Computed values

With HSE, we obtain for Hf3Sn7O20 in P2/m, no. 10 a formation energy of -2.3 eV/atom.
With r²SCAN, we obtain for the (221) facet of Nb6PdAu in Pm-3, no. 200 a surface formation energy of 2.4 J m⁻².
With r²SCAN, we obtain for the (10-3) surface of Ni6V2O9 in C2/m a surface formation energy of 1.1 J m⁻².
With r²SCAN, we obtain for Ba2Ca3Si2N6 in C2/c a shear modulus G of 45 GPa and a Young's modulus of 117 GPa.
With r²SCAN, we obtain for La6Ti5TcSb5AsO36 in C2, no. 5 a shear modulus G of 57 GPa and a Young's modulus of 151 GPa.
With DD-r2SCANH with spin-orbit coupling, we obtain for Ba2ZrNbO6 in R-3m a calculated band gap E_g of 0.6 eV.
With r²SCAN, we obtain for Ba2CeYTi2N6 in P-1, no. 2 (remark: the magnetic order is undecided) a magnetic moment per atom of 0.1 Bohr magnetons per atom.
With r²SCAN, we obtain for Li4WO5 in P-1 a volume of 9 Å³ per atom.
With HSE, we obtain for Hg2SiO4 in Fddd, no. 70 a formation energy of -1.4 eV/atom.
With r²SCAN, we obtain for Li2LaInSe4 in I-42m, no. 121 a magnetic moment per atom of 0.0 Bohr magnetons per atom.
With r2SCAN+rVV10, we obtain for AgZn2AlTe4 in P-42m, no. 111 a bulk modulus B of 52 GPa.
With r²SCAN, we obtain for the (001) surface of ZrCo2GaAl4 in I4/mmm (slab: large) an energy of hydrogen adsorption with the regularized-restored SCAN (r²SCAN) functional of -0.56 eV, an energy of nitrogen adsorption with the regularized-restored SCAN (r²SCAN) functional of -1.61 eV and a r2SCAN adsorption energy of H relative to that of N of 1.05 eV.